## Ni$_2$Si–GaSb(001) interface
r2SCAN with HSE06 band edges results
remark: this method failed a lab check: a barrier's change between two contacts on one III–V crystal; this method failed a lab check: a barrier's change between two nitrides or other such compounds on Si or Ge
φ$_{Bn}$: 0.43 eV
φ$_{Bp}$: 0.10 eV

## RbAu(110) with a monoclinic MoO$_2$(10$\bar{1}$) overlayer
r2SCAN+rVV10 with HSE06 band edges results
remark: this method failed a lab check: a barrier's change between two metals on one substrate
φ$_{Bn}$: 0.14 eV
φ$_{Bp}$: 0.04 eV